Computed values

Q: What does HSE06 on r2SCAN geometries give for an O atom (bonded to 3 In; 2.91 Å from the defect) at an O vacancy (charge 0; the missing O was bonded to 2 In, 1 Ga and 1 Zn; nearest metals Ga at 1.6 Å, In at 1.9 Å, Zn at 2.0 Å, In at 2.3 Å and In at 3.6 Å) in InGaZnO4 (amorphous, quench rate = 270 K/ps) (remark: such values missed their lab check; a learned potential made the glass)?
A: The quadrupole coupling C_Q of ¹⁷O is 3.92 MHz.